Calculated properties

pristine molybdenum (110) substrate, surface Mo atom (bonded to 10 Mo, and to Hf and I of the adsorbate; level with the adsorbate-free surface's top heavy atom; one of 4 alike) beside intact adsorbed HfI4, adsorption density 0.89 nm⁻²
functional: PBEsol ΔSCF on r2SCAN+rVV10 geometries
remark: its lab check passed, but had no case like this; partly dissociated, with a bond stretched by over 18%
core-level Mo 3d5/2 binding energy (from the Fermi level, calibrated to one measured line): 227.65 eV
core-level Mo 3d5/2 binding-energy shift (relative to the substrate's own line): -0.25 eV